Simulation summary

## MgTi₅B₄N₄ (R-3m, no. 166)
r2SCAN meta-GGA results
shear modulus: 194 GPa
Young's modulus: 462 GPa